Calculated properties

We ran HSE on a C atom (bonded to 1 F at 1.42 Å and 3 Si at 1.87 to 1.89 Å; bonded to the added F; 0.9 Å into the 4H-SiC from the interface at the C face (000-1) of 4H-SiC) at a C dangling bond (backed by three Si) with added F (charge 0; 0.2 Å into the 4H-SiC from the interface at the C face (000-1) of 4H-SiC) in a stack of 4H-SiC/SiO2 heterostructure formed on the polar faces (remark: one small model of the interface) and found that its intrinsic-atomic-orbital (IAO) charge of C (ground state) is -0.51 e.